{"compound": "rhombohedral BN", "system": "ultrathin sheet, 1 monolayer", "measured": "BN (cubic, F-43m): electron affinity -0.3 eV", "method": "r2SCAN+rVV10", "electron affinity χ [eV]": 0.9}
{"compound": "Ge3C", "space_group": "P3m1, #156", "system": "(11-20) facet, film thickness 3.6 Å", "method": "DFT-PBEsol", "electronic density of states near the Fermi level (within about 0.2 eV) [states/eV per atom]": 0.169}
{"compound": "Bi2InSbS2Te4", "space_group": "Pm, #6", "system": "ultrathin sheet, 3-layer stack", "method": "DFT (LDA)", "remark": "doubtful: the gap is so narrow that the bands may be inverted", "mh* (harmonic average over directions) [m_e]": 0.323}
{"compound": "MoSi2-type Ti2Zn", "space_group": "I4/mmm", "method": "RPBE", "remark": "doubtful: it includes the strain energy of another functional's geometry", "heat of formation [eV atom⁻¹]": -0.2}
{"compound": "LuZr", "space_group": "Cm, #8", "system": "(010) facet, film thickness 8.2 Å", "method": "DFT-PBEsol", "average nearest-neighbour interatomic distance [Å]": 3.070, "height difference between the highest and lowest nuclei in the film [Å]": 6.742, "shortest interatomic distance [Å]": 2.981}
{"compound": "TiTa2Al9", "space_group": "C2/m, #12", "method": "DFT-r2SCAN", "D_calc [g cm⁻³]": 5.780, "average nearest-neighbour interatomic distance [Å]": 2.698, "unit cell dimension a [Å]": 13.79, "length of lattice vector b [Å]": 5.413, "unit-cell parameter c [Å]": 5.052, "conventional unit-cell parameter β [°]": 95.87}
{"compound": "Sn3Si3N8", "space_group": "P-6", "system": "O substituting for N (next to 3 Si), 1 in 16", "method": "DFT-r2SCAN", "remark": "doubtful", "net spin magnetization integrated over the cell [Bohr magnetons]": 0.184, "highest spin magnetic moment among all atomic sites [Bohr magnetons]": 0.009}
{"compound": "InAl2PAs2", "space_group": "Cm, #8", "method": "DFT-PBEsol", "modulus of rigidity (Hill average) [GPa]": 36.63, "Young's modulus (Voigt–Reuss–Hill average) [GPa]": 93.73}
{"compound": "Ta4N5", "space_group": "I4/m, #87", "system": "(001) facet, film thickness 4.3 Å", "method": "DFT-r2SCAN", "theoretical energy band gap [eV]": 0.0}
{"compound": "LiNH2O3", "space_group": "P21/c, #14", "system": "ultrathin sheet, 1 monolayer", "method": "rev-vdW-DF2", "ionization potential [eV]": 6.4}
{"compound": "cubic diamond (C)", "measured": "bulk modulus 443 GPa (diamond)", "method": "DFT-PBE", "bulk modulus B [GPa]": 437}
{"compound": "Y3In2N5", "space_group": "R-3m", "system": "(11-20) surface, 6.9 Å film", "method": "DFT-r2SCAN", "surface energy per unit area [J m⁻²]": 2.0}
{"compound": "Mn2Au5", "space_group": "C2/m, #12", "method": "DFT (LDA)", "theoretical energy band gap [eV]": 0.0}
{"compound": "SnGeSeTe", "space_group": "Pmc21", "method": "DFT-PBE", "remark": "doubtful", "electron effective mass [m_e]": 0.18}
{"compound": "Mn3Ir", "space_group": "P63/mmc", "system": "(0001) surface, 8.0 Å film", "method": "DFT-PBE", "remark": "doubtful", "electronic density of states near the Fermi level (within about 0.2 eV) [states/eV per atom]": 1.226}
{"compound": "As2Se3", "space_group": "P21/c", "system": "sheet, 3 layers", "method": "PBE+D3(BJ)", "electron effective mass [m_e]": 0.61}